- NiGaSn (space group F-43m): PBEsol N(E) within ~0.2 eV of EF 0.349 states/eV per atom, avg. Fermi velocity vF 9.411 10⁵ m/s, GH 43.05 GPa, Hill Young's modulus EH 113.6 GPa, c11 162.1 GPa, c12 75.81 GPa
- ZnInAlSeTe3 (space group P1): r2SCAN+SOC hole effective mass (harmonic mean over directions) 0.263 m_e
- ZrSnPtS₆ (space group P3m1), strained +2.25% in shear between [112̄0] and [11̄00]: rev-vdW-DF2 computed direct band gap 1.115 eV
- MAX-phase Mo₂GaC, (0001) in-plane biaxial strain of +1%: r²SCAN V/N 13.3 A^3/atom
- VNi5 (space group C2/m): r²SCAN V/N 10.7 A^3/atom
- Ni₂CuIn (space group P4/mmm): LDA V/N 12.4 A^3/atom
- GaAl₃AsSb₃ (space group R3m), uniaxial [11̄00] strain of +3%: PET-OMat-S+D3(BJ) (machine-learned potential) V/N 27.8 A^3/atom
- AuInTe₄ (space group C2/m): HSEsol+SOC computed VBM–CBM gap 0.00 eV
- Sc₂MoGa₅ (space group I4mm): HSE06 (remark: doubtful: it includes the strain energy of another functional's geometry) formation energy -0.43 eV/atom
- BaMnGa₂Ge (space group P4/mmm), (100) in-plane biaxial strain of -1.2%: PBEsol (remark: without LO-TO splitting) highest-frequency Γ mode without LO–TO splitting 375 cm⁻¹
- Ga2S5 (space group C2/m): r2SCAN0 computed VBM–CBM gap 2.97 eV
- Cu2Si (space group Cmcm): vdW-DF-cx N(E) within ~0.2 eV of EF 0.200 states/eV per atom, total energy with respect to the P6̄2m structure -13.24 meV atom⁻¹
- Nb₃Si₂ (space group P4/mbm): HSE06 V/N 15.7 A^3/atom
- RbK5P2 (space group P3m1), +1.5% biaxial strain in the (0001) plane: LDA V/N 33.5 A^3/atom
- CaPt₃B (space group P4mm): PET-OMAD-S (machine-learned potential) formation energy -0.70 eV/atom
- NbZn₂Ga (space group P4/mmm), uniaxial [100] strain of -2.25%, laterally clamped: HSE06 N(E) within ~0.2 eV of EF 0.175 states/eV per atom, avg. Fermi velocity vF 8.819 10⁵ m/s, E(ε) − E(0) 6.040 meV atom⁻¹, σ (uniaxial, tension positive) -5.910 GPa
- CdZn₃Se₃Te (space group R3m): PET-OMAD-S (machine-learned potential) (remark: without LO-TO splitting) highest-frequency Γ mode without LO–TO splitting 230 cm⁻¹
- TiMoSi₂C₄ (space group P3m1), external pressure of 4 GPa: r2SCAN+SOC V/N 11.5 A^3/atom
- Pb₃Sn₃Se₂Te₄ (space group C2/m), (010) in-plane biaxial strain of +3%: r²SCAN (remark: without LO-TO splitting) highest-frequency Γ mode without LO–TO splitting 138 cm⁻¹
- Y₄AsP₂Te (space group Cmmm): PBEsol formation energy -1.60 eV/atom
- Zr₃S₃Se₂Te (space group Cm), (001)-plane biaxial strain: +1.5%, cell clamped out of plane: r2SCAN+D3(BJ) E(ε) − E(0) 4.947 meV atom⁻¹, average in-plane normal stress (+ tensile, − compressive) 2.017 GPa
- La₄TeSe₃S₂ (space group Pm): PET-OMat-S+D3(BJ) (machine-learned potential) V/N 31.6 A^3/atom
- CsRbPdH₂ (space group R3m): PET-OMat-S (machine-learned potential) bulk modulus K 11 GPa
- PbSi₆C₇ (space group R3m): r²SCAN lowest Γ-point phonon frequency excluding acoustic modes (imaginary reported as negative) 66.00 cm⁻¹, κl,avg (300 K) 125.8 W/(m·K), lattice thermal conductivity κ⊥ (normal to c) at 300 K 174.2 W/(m·K), c-axis lattice thermal conductivity at 300 K 29.06 W/(m·K), Tr(κL)/3 at 300 K with zero isotopic mass variance 137.2 W/(m·K)
- CaGeTe2 (space group R-3m), at 3 GPa: r²SCAN V/N 28.2 A^3/atom
- Rh₂PdZn₃ (space group P4/mmm), (100) in-plane biaxial strain of +0.5%: HSE06 V/N 13.7 A^3/atom
- SrLaFe (space group Cmcm): r²SCAN (remark: doubtful) formation energy 0.18 eV/atom
- cadmium selenide (CdSe) (space group Fm3̄m), (001) in-plane biaxial strain of -1%: HSE12 (remark: doubtful) computed VBM–CBM gap 0.74 eV; vs experiment: CdSe (phase not stated): band gap 1.7 eV (n-type electrode)
- Zr3Mo (space group Immm): LDA lowest Γ-point phonon frequency excluding acoustic modes (imaginary reported as negative) -28.87 cm⁻¹
- Sn₄PN₇ (space group R3): optB88-vdW electron band mass 0.40 m_e
- MgMnCu4Si2S8 (space group Pm): PBEsol (remark: doubtful) electron band mass 3.09 m_e
- Ca₂In₃GaTe₈ (space group Pm), (010) in-plane biaxial strain of +2.4%: PBEsol (remark: without LO-TO splitting) highest-frequency Γ mode without LO–TO splitting 205 cm⁻¹